compound & symmetry & method & result \\
\hline
trigonal Ti$_9$Hf$_6$KRbC$_{12}$O$_6$ & P312 & r2SCAN & net spin moment 0.0 μB/atom \\
triclinic Pb$_2$Si$_{23}$O$_{49}$ & P1 & derived from HSE06, and from the study of self-trapping (r²SCAN, with the carrier's self-interaction removed) & computed band gap E$_g$ less the depth of the STH state 1.66 eV \\